Simulation summary

monoclinic In<sub>2</sub>Al<sub>10</sub>AsP<sub>7</sub>Sb<sub>4</sub> (space group Cm) by DFT-r2SCAN → mean distance between the indium site and the 4 closest atoms 2.540 angstrom
monoclinic In<sub>4</sub>BAs<sub>3</sub>Sb<sub>2</sub> (space group Cm) by DFT-r2SCAN → mean distance between the indium site and the 4 closest atoms 2.694 angstrom
monoclinic CsInSe<sub>2</sub> (cesium indium selenide) (space group C2/c) by DFT-r2SCAN → mean distance between the indium site and the 4 closest atoms 2.609 angstrom